| Crystal | Space group | Case | Theory | Remark | ΔE_sub [eV] |
|---|---|---|---|---|---|
| ζ′-Au5Sn | - | iron at the gold position (next to 9 Au and 3 Sn), 1/20 substitution | AM05 | doubtful: it includes the strain energy of another functional's geometry | 0.89 |
| tetragonal Cs2AlF5 | No. 123 | gallium at the aluminum position, 1/4 substitution | r2SCAN | doubtful | 3.65 |
| orthorhombic BiInS3 | No. 62 | cadmium at the bismuth position, 1/8 substitution | r2SCAN+D3(BJ)-ATM+SOC | doubtful: it includes the strain energy of another functional's geometry | 0.87 |
| trigonal TiSi2 | No. 153 | zirconium at the titanium position, 1/9 substitution | PBEsol | - | 0.34 |
| hexagonal YFe6Si6 | No. 191 | tin at the silicon position (site 2 of 3), 1/18 substitution | PET-OMat-S (machine-learned potential) | - | 1.54 |
| hexagonal HfTaB4 | No. 191 | vanadium at the hafnium position, 1/4 substitution | MACE-MPA-0 (machine-learned potential) | - | 1.64 |
| tetragonal Ba2Pd4Sn3Bi | No. 115 | cadmium at the tin position (4-fold site), 1/9 substitution | PET-OMat-S (machine-learned potential) | - | 0.42 |
| rhombohedral HgZn3Se2Te2 | No. 160 | indium at the zinc position (site 2 of 3), 1/12 substitution | PBEsol | doubtful: it includes the strain energy of another functional's geometry | 0.47 |
| Cu3NbS2Te2 | Cmm2 | Se substituting for S, 1 in 8 | r2SCAN+rVV10 | - | 0.35 |
| hexagonal Ca5Pb3 | No. 193 | gallium at the lead position, 1/12 substitution | HSE06 | - | 0.53 |
| orthorhombic MgCd7Te8 | No. 42 | arsenic at the tellurium position (site 1 of 4), 1/24 substitution | LDA | doubtful: it includes the strain energy of another functional's geometry | 1.38 |
| α-V2O5 | No. 59 | scandium at the vanadium position, 1/8 substitution | N12 | doubtful: it includes the strain energy of another functional's geometry | 2.07 |
| Ti6Ru5Ir | Immm | Sc substituting for Ti (next to 2 Ir and 6 Ru), 1 in 12 | PBEsol | doubtful: it relaxed to a cell whose proportions differ from the given one's by over 8% | 0.05 |
| PtGaGe | F-43m | Au substituting for Pt, 1 in 8 | PET-OMat-S (machine-learned potential) | - | 1.07 |
| MoSi2-type Au2Al | No. 139 | cobalt at the aluminum position, 1/9 substitution | SevenNet-0 (machine-learned potential) | - | 1.28 |
| LiCdInSe3 | Cm | Cl substituting for Se (next to 1 Cd, 2 In and 1 Li), 1 in 18 | PBEsol | doubtful | 0.28 |
| monoclinic Sc4BiTe2Se | No. 10 | iodine at the selenium position, 1/4 substitution | r2SCAN | - | 2.07 |
| Heusler TiCu2Al | - | ruthenium at the titanium position, 1/8 substitution | HSE06 | - | 1.74 |
| tetragonal La4PdAg3 | No. 123 | lithium at the silver position (14-fold site), 1/12 substitution | HSE06 | doubtful: it includes the strain energy of another functional's geometry | 0.62 |
| triclinic BiTaO4 | - | ruthenium at the tantalum position (site 1 of 2), 1/4 substitution | r2SCAN | - | 7.55 |
| anticotunnite Mg2Si | - | barium at the magnesium position (12-fold site), 1/16 substitution | r2SCAN+SOC | doubtful: it includes the strain energy of another functional's geometry | 0.85 |
| trigonal HfNb2C3 | No. 164 | molybdenum at the niobium position, 1/8 substitution | PET-MAD-S 1.6 (machine-learned potential) | - | 1.53 |
| rhombohedral Ge2Bi2Te5 | No. 160 | zinc at the bismuth position (site 2 of 2), 1/8 substitution | LDA | - | -0.06 |
| tetragonal MgZnO2 | No. 122 | manganese at the zinc position, +0.75% (001) epitaxial strain, dopant fraction 1/8 | vdW-DF | doubtful: it includes the strain energy of another functional's geometry | 0.13 |
| orthorhombic Ba2TiSnO6 | No. 38 | lanthanum at the barium position, 1/6 substitution | PBEsol | - | -0.45 |
| hexagonal Pt3In2 | No. 194 | nickel at the platinum position, 1/24 substitution | r2SCAN | - | 0.74 |
| monoclinic Sr2Ag | No. 12 | barium at the strontium position (3-fold site), 1/24 substitution | HSE06 | - | 0.08 |
| monoclinic Na5NpO6 | No. 12 | fluorine at the oxygen position (site 1 of 2), 1/18 substitution | r2SCAN | - | -2.58 |
| stannite-type Cu2HgSiTe4 | - | tungsten at the mercury position, 1/4 substitution | r2SCAN+D3(BJ)-ATM | - | 3.37 |
| rhombohedral Ag3NO3Se | No. 161 | phosphorus at the nitrogen position, 1/4 substitution | HSE06 | doubtful: it includes the strain energy of another functional's geometry | -1.29 |
| monoclinic Hf2ZrNi2Si3 | No. 12 | silver at the nickel position (site 1 of 2), 1/12 substitution | r2SCAN+rVV10 | - | 1.95 |
| orthorhombic Fe7CoB4 | No. 38 | copper at the iron position (site 2 of 5), 1/21 substitution | HSE06 | - | 0.95 |